DFT results

calcium copper oxide CaCu₂O₃ (Pmmn, orthorhombic), Ni_{Cu}, 1 in 16 by PBEsol (remark: doubtful: the run may have ended in a false, metastable or unconverged electronic or spin state) -> electronic DOS in a window of about ±0.4 eV centered on the Fermi energy 0.308 states/eV per atom, net spin magnetisation per cell 0.028 μB, highest spin magnetic moment among all atomic sites 0.205 μB
Ca₂Au₃Ga₄Al intermetallic (P4̄m2, tetragonal), Oᵢ (q = 0), 30-atom cell by r²SCAN+rVV10 -> electronic DOS in a window of about ±0.4 eV centered on the Fermi energy 0.378 states/eV per atom
Cu₃AsS₄ (P4̄3m, cubic) by HSE06 (remark: doubtful: the average over energy may be far from the value at the Fermi level itself, and can even change the other way) -> electronic DOS in a window of about ±0.4 eV centered on the Fermi energy 0.151 states/eV per atom
Ti₃Pd₅ intermetallic (P4/mmm, tetragonal), Y_{Pd} (next to 5 Pd and 5 Ti), 1 in 20 by HSE06 -> electronic DOS in a window of about ±0.4 eV centered on the Fermi energy 0.474 states/eV per atom
Ta₃Cr₈Ga intermetallic (P3m1, trigonal), Fe_{Cr} (site 2 of 4), 1 in 24 by PBEsol -> electronic DOS in a window of about ±0.4 eV centered on the Fermi energy 0.832 states/eV per atom
titanium arsenide Ti₂As (P31m, trigonal), V_{Ti} (q = 0) (12-fold site), 54-atom cell by r2SCAN -> electronic DOS in a window of about ±0.4 eV centered on the Fermi energy 0.740 states/eV per atom
titanium nickel silicide TiNi₃Si₄ (Pmc2₁, orthorhombic), Sb_{Si} (site 3 of 4), 12.5% Sb by PBEsol -> electronic DOS in a window of about ±0.4 eV centered on the Fermi energy 0.434 states/eV per atom
TaSi₇C₈ (Cm, monoclinic), Si_{C} (q = 0) (site 2 of 8), 32-atom cell by HSE06 -> electronic DOS in a window of about ±0.4 eV centered on the Fermi energy 0.058 states/eV per atom
Sr₂AuIn₆ intermetallic (P3̄, trigonal), V_{Sr} (q = 0), 27-atom cell by WC -> electronic DOS in a window of about ±0.4 eV centered on the Fermi energy 0.494 states/eV per atom
Hf₈C₄N₃ (C2/m, monoclinic) by PBEsol -> electronic DOS in a window of about ±0.4 eV centered on the Fermi energy 0.244 states/eV per atom
AuHf intermetallic (P4/nmm, tetragonal) by TM -> electronic DOS in a window of about ±0.4 eV centered on the Fermi energy 0.491 states/eV per atom
Sc2IrAl (Fm-3m), neutral Ir vacancy, 32-atom cell by TASK -> electronic DOS in a window of about ±0.4 eV centered on the Fermi energy 0.370 states/eV per atom